{"compound": "CN6O", "space_group": "Pnma", "system": "+2.25% equibiaxial strain in (001), other strain components zero", "method": "r2SCAN0", "computed direct band gap [eV]": 5.894}
{"compound": "Zn2MoO4", "space_group": "C2/c", "system": "uniaxial strain ∥ [010]: +1.2%", "method": "DFT-PBEsol", "computed direct band gap [eV]": 0.627}
{"compound": "Sr2AgAuO4", "space_group": "C2/m", "method": "M06-HF", "computed direct band gap [eV]": 9.069}
{"compound": "Al5GaP5As", "space_group": "Pmm2", "method": "DFT-HSE06", "computed direct band gap [eV]": 2.187}
{"compound": "C13H6Cl2N3O2", "space_group": "P21/c", "system": "(001) in-plane biaxial strain of -3%", "method": "N12-SX", "computed direct band gap [eV]": 1.197}
{"compound": "In3VO7", "space_group": "R3m", "system": "+2% biaxial strain in the (0001) plane", "method": "DFT-HSE06", "computed direct band gap [eV]": 4.315, "strain energy per atom [meV atom⁻¹]": 3.163, "direction-averaged in-plane stress σip (positive for tension) [GPa]": 1.958}
{"compound": "C12H10Cl2HgN2O4", "space_group": "P-1", "method": "vdW-DF-cx", "computed direct band gap [eV]": 2.282}
{"compound": "BT2 (BaTi2O5)", "space_group": "Pnma", "system": "+1.6% [010] uniaxial strain, lateral dimensions fixed", "method": "B1WC", "computed direct band gap [eV]": 4.459}
{"compound": "C22H19NOSe", "space_group": "P1", "system": "pressure: 2 GPa", "method": "rVV10", "remark": "doubtful: the cell isn't fully relaxed", "computed direct band gap [eV]": 1.897}
{"compound": "In2BAl2P5", "space_group": "I-4m2", "method": "GW (G₀W₀@r2SCAN)", "computed direct band gap [eV]": 1.539}
{"compound": "AgCdGaTe2Se", "space_group": "Cc", "system": "(100) in-plane biaxial strain of +3%", "method": "DFT-HSE06", "computed direct band gap [eV]": 0.904, "strain energy per atom [meV atom⁻¹]": 13.99, "direction-averaged in-plane stress σip (positive for tension) [GPa]": 2.398}
{"compound": "trigonal Ge2Bi2Te5", "system": "(0001) in-plane biaxial strain of -1.6%", "method": "DFT-r2SCAN", "computed direct band gap [eV]": 0.791}
{"compound": "Ca4SbBr5", "space_group": "C2/m", "system": "uniaxial strain ∥ [010]: +3%", "method": "DFT-HSE06", "computed direct band gap [eV]": 2.420, "hole eff. mass (directional harmonic avg.) [m0]": 0.621, "strain energy per atom [meV atom⁻¹]": 3.731, "axial stress under uniaxial loading (tensile positive) [GPa]": 1.150}
{"compound": "Ag2CdSnS4", "space_group": "Ama2", "method": "PBE0", "computed direct band gap [eV]": 1.774}
{"compound": "C7H7ClN2S", "space_group": "P-1", "system": "pressure: 2 GPa", "method": "HSEsol", "computed direct band gap [eV]": 4.317}
{"compound": "InSeCl7", "space_group": "P1", "system": "pressure: 3 GPa", "method": "r2SCAN0", "computed direct band gap [eV]": 5.057}